{"formula": "amorphous InGaZnO4", "case": "Zn atom (bonded to 4 O at 1.91 to 2.17 Å), defect-free, quenched sample 4", "xc": "r²SCAN with semicore states", "remark": "such values missed their lab check; a learned potential made the glass; the sign means little, as η is near 1", "nuclear quadrupole coupling constant C_Q of ⁶⁷Zn [MHz]": -20.9}